r²SCAN+rVV10 run on wurtzite ZnO with Ca on 41.7% of the cation sites, stress-free, one quasi-random Zn28Ca20O48 cell finished: average internal cell parameter u, in units of c = 0.4182